Formula, Case, Theory, Remark, Minimum interatomic distance between Hf of the adsorbed molecule and Cl of the inhibitor layer [Å], Vertical distance of the precursor's Hf above the undisturbed layer's highest heavy atom [Å], net Bader charge of the adsorbed molecule [e]
a-SiO2 slab with 4.1 surface OH per nm², "HfCl4 adsorbed on a full inhibitor layer of dichlorodimethylsilane (bound by SiMe2Cl2 + H* → SiC2H6Cl* + HCl; 2.8 per nm²), 1.45 nm² supercell", r2SCAN+rVV10, one patch of a glass that a learned potential made; the slab has a lower form, 2.91, 0.9, -0.03